Calculated properties

r2SCAN, with HSE06's ε∞ run on orthorhombic gadolinium aluminum oxide Gd₃AlO₆ (space group Cmc2₁) finished: static dielectric constant κ = 14.3
r²SCAN run on rhombohedral Ge1 La2 Mg1 O6 (space group R-3) finished: static dielectric constant κ = 25.7
HSE run on monoclinic Lu2 O5 Si1 (space group C2/c) finished: static dielectric constant κ = 8.9
HSE run on CaHo2O4 (space group Fd-3m) finished: static dielectric constant κ = 12.8
r²SCAN run on orthorhombic C1 F1 La1 N2 (space group Cmcm) finished: static dielectric constant κ = 14.5
r²SCAN run on SrAl2SiO3N2 (space group P212121) finished: static dielectric constant κ = 10.6
HSE run on monoclinic O11 Pr2 Te4 (space group C2/c) finished: static dielectric constant κ = 18.8
HSE run on Zn3O(SO4)2 (space group Cmcm) finished: static dielectric constant κ = 10.3
r2SCAN+U, with HSE06's ε∞ run on monoclinic Ca1 Mn1 Nd1 O6 Ti1 (space group Pc) finished: static dielectric constant κ = 30.4
r²SCAN run on trirutile MgTa₂O₆ finished: static dielectric constant κ = 31.4 [measured: static permittivity = 30.3 (ceramic, at microwave frequency)]
r²SCAN run on trigonal magnesium zinc oxide Mg₂ZnO₃ (space group P-3m1) finished: static dielectric constant κ = 13.5
HSE run on TaBO4 (space group I41/amd) finished: static dielectric constant κ = 13.5